Within HSE06 hybrid DFT, a lead diselenide(111) slab (space group C2/m) (Se termination above Se and Pb, from the bulk band edges) is found to have an ionization energy of 5.15 eV.
The (010) surface of Sm(NH2SO3)3·2H2O (space group P-1) (ending in 3 H over NH2O, from the bulk band edges) was studied in HSE06 hybrid DFT (remark: 4f levels left out), where its ionization energy equals 8.09 eV.
Within r²SCAN+rVV10, a wurtzite magnesium selenide(112̄0) slab (space group P6₃mc) (MgSe termination above MgSe, from the bulk band edges) is found to have an ionization energy of 6.56 eV.
a BaNd₂PtO₅(100) slab (space group P4/mbm) (Nd termination above 2 O, from the bulk band edges) was studied in HSE06 hybrid DFT (remark: The ionisation energy lies outside the usual range, so it may be wrong; 4f levels left out), where its ionization energy equals 1.91 eV.
a SrAl₂Te₂Se₂(011) slab (space group Cccm) (TeSe termination above SrAl₂, from the bulk band edges) was studied in r²SCAN+rVV10, where its ionization energy equals 5.93 eV.
an ordered In₀.₇₅Ga₀.₂₅Sb(101) slab (space group I4̄2m) (a half-occupied layer of Sb termination above In, from the bulk band edges) was studied in HSE06 hybrid DFT, where its ionization energy equals 4.68 eV.
Within r²SCAN+rVV10, an ordered WSe₀.₅S₁.₅(0001) slab (space group P6̄m2) (S termination above W, S, S, W, S and S, from the bulk band edges) is found to have an ionization energy of 5.25 eV.
a Sr₂Al₂O₅(110) slab (space group Ima2) (a half-occupied layer of Al termination above SrO, from the bulk band edges) was studied in HSE06 hybrid DFT, where its ionization energy equals 4.60 eV.
a Zn₄OS₃(100) slab (space group P4̄3m) (a half-occupied layer of Zn termination above OS, from the bulk band edges) was studied in HSE06 hybrid DFT, where its ionization energy equals 6.04 eV.
a Ba₂InSn(001) slab (space group P2₁/m) (Ba termination above In, from the bulk band edges) was studied in r2SCAN meta-GGA, where its ionization energy equals 1.87 eV.
an ordered Ge₀.₅Si₀.₅O₂(112) slab (space group I4̄) (O termination above 2 O, from the bulk band edges) was studied in HSE06 hybrid DFT, where its ionization energy equals 10.87 eV.
Within r2SCAN meta-GGA, the (001) surface of Sm(SeO3)Cl (space group Pnma) (ending in OCl over Se, from the bulk band edges) (remark: 4f levels left out) is found to have an ionization energy of 7.65 eV.